Task: estimate the r2SCAN+rVV10 result for the reaction O-H* + Nb(OEt)5 → O-Nb(OEt)4* + EtOH (first ligand exchange) on α-cristobalite SiO2(101) with 4.9 single silanols per nm² (1.63 nm² cell) (remark: not checked against measurements).
Answer: initial-state adsorption energy ΔE_ads (negative if energetically favourable) -1.60 eV, net energy change from isolated reactants to isolated products -0.93 eV, final-state energy with the by-product desorbed, referenced to the isolated reactants (best site found) -1.39 eV, reaction energy ΔE from non-interacting reactants to adsorbed products, desorption not included -1.96 eV and energy change on desorption of the product molecule (adsorbed → gas) 1.03 eV

Q: What does HSE06-D3(BJ)//r2SCAN+rVV10 with a ωB97M-V cluster correction give for the etch step (*Ge)2(*GeF)GeF + Br2(g) → (*Ge)2GeBrF + *GeBrF (Br2 breaking the Ge-Ge dimer bond) on Ge(100)-(2×1), with one F on each dimer atom (1.28 nm² cell) (remark: not checked against measurements)?
A: The binding energy of the reactant to the surface (negative if bound) is -0.26 eV and the reaction energy from separated reactants to product is -2.83 eV.

Task: estimate the r2SCAN+rVV10 result for the etch step (*N)Si(OH)3 + H2O(g) → *NH + Si(OH)4(g) (H2O breaking the last Si-N back bond, with a neighbouring group of the surface as the proton's relay; once the site has reacted with 2 H2O) on amorphous Si3N4 with 4.3 NH2 and 4.3 NH per nm² (at the Si that starts bonded to O at 1.63, O at 1.64, O at 1.64 and N at 1.71 Å, whose 1.71 Å bond breaks, 1.16 nm² cell) (remark: not checked against measurements; one patch of a glass that a learned potential made; one site of one small amorphous model; the surface is metastable, as it has a lower form).
Answer: binding energy of the reactant to the surface (negative if bound) -0.69 eV and ΔE on going from isolated reactants to isolated products at the preferred site among those tested 0.51 eV

Q: What does r2SCAN+rVV10 give for the etch step ClF(g) → Cl (on the site's own Si) + F (on the site's own Si), with the surface's Si-Si (the named bond) and Si-F parted, and Si-F formed (the first reaction of ClF near the Si-Si back bond of (*Si)3SiF) on (111) surface of silicon with one F atop every top-layer Si atom (1.15 nm² surface cell) (remark: not checked against measurements)?
A: The initial-state adsorption energy E_ads (negative values indicate binding) is -0.18 eV and the reaction energy from the separated reactants to the product is -4.01 eV.